Simulation summary

| Formula | Symmetry | Case | Theory | Remark | Result |
|---|---|---|---|---|---|
| Co on the Al site at the Σ3 (111)[1-10] symmetric tilt grain boundary of CsCl-type NiAl | - | 7.04 solutes per nm² of boundary | r2SCAN + Landauer transport | this method missed its lab check on pure metals' clean boundaries; the functionals differ widely on the added resistance; what a magnetic solute adds depends strongly on the functional; may not be converged | specific resistance of one spin channel alone (spin up) 1.95 fΩ m²; specific resistance of one spin channel alone (spin down) 2.49 fΩ m² |
| Mo(110)-(2×1) with 0.5 ML of O in threefold hollow sites | - | Cl atom (in Cl2Ti; bonded to Ti, and to Mo of the surface) of reacted TiCl4 (split into Cl2Ti (on Mo and O) and 2 × Cl (on Mo)), coverage 0.89 × 10¹⁴ cm⁻² | r2SCAN ΔSCF on r2SCAN+rVV10 geometries | not checked against measurements; other products may be lower | core-level Cl 2p3/2 binding-energy shift (relative to Cl bonded to Ti in gaseous TiCl4, after adding the adsorbate-free surface's work function) -1.93 eV; initial-state part of the Cl 2p3/2 shift (relative to Cl bonded to Ti in gaseous TiCl4, after adding the adsorbate-free surface's work function) 0.43 eV; final-state (screening) part of the Cl 2p3/2 shift (relative to Cl bonded to Ti in gaseous TiCl4, after adding the adsorbate-free surface's work function) -2.36 eV |
| a-InGaZnO4 (cooling rate 3 K/ps) | - | O atom (bonded to 1 In and 2 Ga; 3.39 Å from the defect) at an O vacancy (charge 0; the missing O was bonded to 1 In, 1 Ga and 2 Zn; nearest metals Ga at 1.7 Å, Zn at 1.7 Å, In at 2.6 Å, Zn at 2.8 Å and Ga at 3.7 Å) | r2SCAN | such values missed their lab check; a learned potential made the glass | quadrupole coupling C_Q of ¹⁷O 5.23 MHz; field-gradient asymmetry η 0.50 |
| isolated Be⁰–K⁰ atom pair | - | lowest-energy state found, μ > 0 for K(δ+) polarity | scalar-relativistic r2SCAN | - | dipole moment (0.3 Å apart) 1.47 D; dipole moment (0.35 Å apart) 1.27 D; dipole moment (0.4 Å apart) 1.12 D; dipole moment (0.45 Å apart) 1.00 D; dipole moment (0.5 Å apart) 0.88 D; dipole moment (0.6 Å apart) 0.40 D |
| β-Si3N4 | P63/m | Si-site Cd, ground-state configuration in each charge state | r2SCAN | the spin is unsure; the supercell may bias an open shell's anisotropy; not checked against measurements | lowest principal value of the elastic dipole (positive if it expands the crystal) (charge 0) 18.4 eV; middle principal value of the elastic dipole (positive if it expands the crystal) (charge 0) 24.5 eV; highest principal value of the elastic dipole (positive if it expands the crystal) (charge 0) 29.9 eV |
| alpha-quartz SiO2 | P3221 | Si-site B, charge +1, spin 1, about C2 symmetry, nucleus: Si with 4 O at 1.60 to 1.63 Å, 3.87 Å from the atom with the most spin, mean of 2 alike | DD-PBE0 on HSE06 geometries | a lower, rearranged state exists; HSE06, which gave the structure, may spread the hole too far | net spin on the atom (in its Voronoi cell) 0.000 electrons |
| polar orthorhombic (Pca21) Hf0.5Zr0.5O2 | - | (101) film at +1% biaxial strain, one quasi-random Hf16Zr16O64 cell | r2SCAN+rVV10 | - | mean Born effective charge of Hf 5.25 e; mean Born effective charge of Zr 5.34 e; mean Born effective charge of O -2.65 e |
| NiSi | Pnma | Fe migration by the interstitial mechanism, axes b < a < c | RPBE on r2SCAN geometries | - | magnetic moment of Fe (in the lowest state) 0.25 μB |
| Ru | Fm-3m | interstitial hydrogen at a coherent (111) twin boundary | r2SCAN | - | Bader charge of H (on the lowest site in the fault) -0.22 e; distance from H to its nearest atom (on the lowest site in the fault) 1.907 Å; Bader charge of H (far from the fault) -0.21 e; distance from H to its nearest atom (far from the fault) 1.938 Å; relaxation volume (far from the fault) 2.2 Å³ |
| Si | - | complex formed by substitutional Ge and H at an interstitial site, total spin moment of 1 μB in the 0 charge state and 0 μB in the -1 charge state, with a metastable structure in the 0 charge state | HISS | one charge is never the lowest (negative U) | mass-weighted displacement ΔQ between the charge states (0/-1) 1.88 amu^½ Å; largest displacement of an atom between the charge states (0/-1) 0.23 Å |
| amorphous oxide with a metal composition of In:Ga:Zn = 4:1:1 | - | O atom (bonded to 3 In and 1 Zn; 3.34 Å from the defect) at interstitial H (charge +1; as a hydroxyl; nearest metals In at 2.5 Å, In at 2.6 Å, In at 2.8 Å, Ga at 3.1 Å and In at 3.1 Å) | HSE06 on r2SCAN geometries | such values missed their lab check; a learned potential made the glass | quadrupole coupling C_Q of ¹⁷O 3.08 MHz |
| N DB with three Ga back bonds near the Al2O3/(0001) GaN interface | - | 1.1 Å into the GaN from interface 2, the N face, (000-1), of GaN against Al2O3, total charge +1, reaction: among the atoms of N-H + H on an anion, a step that breaks N-H and O-H and forms N-H, Al-O and O-H | HISS + transition-state theory with a kT/h prefactor | one path at one site in one model; a more direct path may be much lower; not checked against measurements | log10 of the zero-point-corrected reverse rate per second (at 125 °C) -9.1; log10 of the zero-point-corrected reverse rate per second (at 400 °C) 0.1 |